Calculated properties

Task: estimate the r2SCAN result for CaEuAu₂Ge₂ (calcium europium gold germanide) (Imm2, orthorhombic).
Answer: Eu quadrupolar asymmetry parameter η_Q 0.06

Q: What does r2SCAN give for AgAu3Al (P21/c)?
A: The Ag quadrupolar asymmetry parameter η_Q is 0.46.

Q: What does r2SCAN with HSE06 band edges give for vanadium at the niobium position in scheelite-type NbDyO₄ (in the growth regime where the defect forms most readily) (remark: further charges may be stable)?
A: The formation energy with the Fermi level at midgap is 0.30 eV.

Q: What does r2SCAN with spin–orbit coupling give for hole transport in Mo₂SeS₃ (P-6m2, hexagonal) (remark: The undoped crystal's own electrons and holes change the coefficient by 10 μV/K or more up to 10¹⁹ per cm³ at 900 K, and the second set's often at heavier doping and lower temperature too. Those values hang on the gap, and on giving electrons and holes the same relaxation time. r2SCAN usually makes a gap too narrow)?
A: The maximum S²σ/τ at room temperature is 5.4 ×10¹⁰ W/(m K² s), the maximum S²σ/τ at 600 K is 14 ×10¹⁰ W/(m K² s) and the maximum S²σ/τ at 900 K is 25 ×10¹⁰ W/(m K² s).

Q: What does r2SCAN give for SrHg₂F₈ (strontium mercury fluoride) (I422, tetragonal)?
A: The principal component of the electric field gradient at the mercury site is 20.7 ×10²¹ V/m² and the Hg quadrupolar asymmetry parameter η_Q is 0.49.

Task: estimate the r2SCAN with spin–orbit coupling result for the Fe-Co compound FeCo₄ (C2/m, monoclinic).
Answer: orbital moment μ_L of Fe for spins parallel to [−0.08 0 1] 0.051 μB and orbital moment μ_L of Fe for spins parallel to [0.43 0 1] 0.050 μB

Task: estimate the r2SCAN result for the Ir-V-Al compound Ir₂VAl (P4/mmm, tetragonal).
Answer: principal component of the electric field gradient at the iridium site 15.9 ×10²¹ V/m², Ir quadrupolar asymmetry parameter η_Q 0.01, Ir quadrupolar coupling constant C_Q (absolute value) 313 MHz and Ir NQR frequency ν_NQR (highest line) 156 MHz

Task: estimate the r2SCAN+rVV10 result for a TiN (001)/rutile-type TiO₂ (110) stack (remark: this method failed a lab check: a work of adhesion's change between two substrates).
Answer: work of interfacial separation per unit area 1.20 J m⁻², work of adhesion (capped at twice the metal surface energy) 1.20 J m⁻² and contact angle (CA) 109 degrees

Q: What does r2SCAN with HSE06 band edges give for V on Cd's site in Cd2BeO3 (Cmc21) (remark: further charges may be stable)?
A: The classical barrier height E_b for nonradiative h⁺ capture at q = +2 is 0.05 eV.

Task: estimate the GW (G0W0@r2SCAN) result for AgHg₂AlS₄ (silver mercury aluminum sulfide) (I-42m, tetragonal).
Answer: calculated band gap E_g 1.78 eV

Q: What does r2SCAN with HSE06 band edges give for the C_Ti defect in rutile TiO₂ (P4₂/mnm, tetragonal) (in the growth regime where the defect forms most readily)?
A: The formation energy with the Fermi level at midgap is 1.31 eV.

Q: What does r2SCAN give for the Co-Cu-Al compound Co₂CuAl₃ (P4/mmm, tetragonal) (remark: With all its spins parallel, the crystal lies 6.1 meV per spin above this order in r2SCAN, which is far less than in the model. So its spins don't follow the model, and none of these values can be relied on)?
A: The Néel temperature is 152 K, the mean-field critical temperature is 238 K, the asymptotic Curie temperature is 39 K, the width of the magnon spectrum is 430 meV, the spin-wave velocity along the fastest direction is 110 km/s and the spin-wave velocity along the slowest direction is 46 km/s.

Q: What does r2SCAN+rVV10 give for Rb₂MnPu₂Se₆ (rubidium manganese plutonium selenide) (C2/m, monoclinic)?
A: The Rb 4p orbital occupancy per atom is 6.0, the DOS-weighted average of E − E_VBM over occupied Rb 4p states is -11.07 eV, the Mn 3d orbital occupancy per atom is 5.3, the DOS-weighted average of E − E_VBM over occupied Mn 3d states is -3.01 eV, the Pu 6d orbital occupancy per atom is 2.3 and the Pu 5f orbital occupancy per atom is 5.1.

Task: estimate the r2SCAN result for CaIrF6 (C2/m).
Answer: principal component of the electric field gradient at the iridium site -46.6 ×10²¹ V/m² and Ir quadrupolar asymmetry parameter η_Q 0.01

Task: estimate the r2SCAN with spin–orbit coupling result for Fr2MnBr6 (Fm-3m).
Answer: MAE per unit volume 0.0089 MJ/m³ and E_MCA 0.017 meV per magnetic atom

Q: What does r2SCAN give for LaWN3 (R3c)?
A: The effective mass of the electron polaron is 1.4 m_0.

Q: What does r2SCAN give for the V-Mo-Mn compound V₂MoMn₃ (P4/mmm, tetragonal)?
A: The elastic constant C11 is 146 GPa.

Q: What does HSE06 with spin–orbit coupling give for CuAsO₃ (R-3, rhombohedral) (remark: The holes are so heavy that they may hop rather than move in bands, which the calculation assumes)?
A: The thermopower S (undoped, a direction, 600 K) is -576 μV K⁻¹, the thermopower S (undoped, a direction, 900 K) is -375 μV K⁻¹, the thermopower S (undoped, c direction, 600 K) is -540 μV K⁻¹ and the thermopower S (undoped, c direction, 900 K) is -356 μV K⁻¹.

Q: What does r2SCAN give for SrGeWO6 (P312)?
A: The rms vibrational amplitude of strontium in the c direction at 298 K is 0.078 Å, the rms thermal displacement of Sr atoms normal to the c axis at 298 K is 0.108 Å, the rms vibrational amplitude of germanium in the c direction at 298 K is 0.091 Å, the rms thermal displacement of Ge atoms normal to the c axis at 298 K is 0.067 Å, the rms vibrational amplitude of tungsten in the c direction at 298 K is 0.108 Å and the rms thermal displacement of W atoms normal to the c axis at 298 K is 0.063 Å.

Q: What does r2SCAN give for TiCoNiSi (titanium cobalt nickel silicide) (F-43m, cubic) (remark: With all its spins parallel, the crystal lies 52 meV per spin above this order in r2SCAN, which is far more than in the model. So its spins don't follow the model, and none of these values can be relied on)?
A: The Néel temperature is 134 K, the asymptotic Curie temperature is 51 K, the width of the magnon spectrum is 93 meV and the spin-wave velocity along the fastest direction is 36 km/s.

Task: estimate the r2SCAN with spin–orbit coupling result for VZn2 (Cmcm).
Answer: MAE per unit volume 0.0034 MJ/m³ and E_MCA 0.0009 meV per magnetic atom

Task: estimate the HSE06 result for Cl on O's site next to La on Al's site in α-Al2O3 (R-3c).
Answer: defect magnetic moment μ in the q = +2 state 1 μB and defect magnetic moment μ in the q = +1 state 0 μB

Task: estimate the r2SCAN with spin–orbit coupling result for the V-Ni-Rh compound V₂Ni₉Rh (P4/mmm, tetragonal).
Answer: MAE per unit volume 0.079 MJ/m³

Task: estimate the HSE06 result for Na3ZrV2S6 (C2/m).
Answer: calculated band gap E_g 1.26 eV

Task: estimate the r2SCAN+rVV10 with HSE06 band edges result for the Na₂Se (111) (Fm-3m)/KMgH₃ (100) (Pm-3m) heterojunction (remark: this method missed its lab check).
Answer: VBO (film − the substrate) 0.24 eV

Task: estimate the r2SCAN result for Au-197 Moessbauer spectrometry of Pd-Au-Zn compound Pd₃AuZn₆ (P2₁/m, monoclinic).
Answer: ΔE_Q(Au) -0.62 mm/s, principal component of the electric field gradient at the gold site -5.85 ×10²¹ V/m² and Au quadrupolar asymmetry parameter η_Q 0.07

Task: estimate the r2SCAN result for the Zr-Rh-Ir compound Zr₂Rh₅Ir (Pbam, orthorhombic).
Answer: Ir quadrupolar coupling constant C_Q (absolute value) 175 MHz and Ir NQR frequency ν_NQR (highest line) 87.6 MHz

Q: What does HSE06 give for the Bᵢ defect in MgB₂C₂ (Cmce, orthorhombic) (remark: further charges may be stable)?
A: The (3+/1+) thermodynamic transition level above the valence band edge is 0.59 eV, the (3+/1+) thermodynamic transition level below the conduction band edge is 1.31 eV, the (1+/1−) thermodynamic transition level above the valence band edge is 1.07 eV, the (1+/1−) thermodynamic transition level below the conduction band edge is 0.82 eV, the (1−/2−) thermodynamic transition level above the valence band edge is 1.68 eV and the (1−/2−) thermodynamic transition level below the conduction band edge is 0.21 eV.

Task: estimate the r2SCAN result for InAl3N4 (Cm) (remark: signs depend on the cell's orientation).
Answer: purely electronic Pockels coefficient r13 0.02 pm/V, purely electronic Pockels coefficient r51 0.02 pm/V, purely electronic Pockels coefficient r11 0.14 pm/V, purely electronic Pockels coefficient r21 0.07 pm/V, purely electronic Pockels coefficient r53 0.25 pm/V and purely electronic Pockels coefficient r33 0.00 pm/V

Task: estimate the r2SCAN with spin–orbit coupling result for C16H12MnN2O4 (P-1).
Answer: MAE per unit volume 0.0095 MJ/m³ and E_MCA 0.019 meV per magnetic atom

Q: What does r2SCAN+rVV10 give for Au-197 Moessbauer spectrometry of AgAuSe (silver gold selenide) (Cc, monoclinic)?
A: The ΔE_Q(Au) is -4.40 mm/s, the principal component of the electric field gradient at the gold site is -41.3 ×10²¹ V/m² and the Au quadrupolar asymmetry parameter η_Q is 0.14.

Task: estimate the r2SCAN with HSE06 band edges result for the V_La defect in Ca₂LaNbO₆ (calcium lanthanum niobium oxide) (Pc, monoclinic) (in the growth regime where the defect forms most readily).
Answer: ΔE_f(q = +3) with the Fermi energy at the VBM 1.47 eV